According to HSEsol, Cu2CoO4 [Fd-3m] has a ΔEf of -0.8 eV atom⁻¹. According to r²SCAN, Fe2Cd [Fd-3m] has a ΔEf of 0.2 eV atom⁻¹.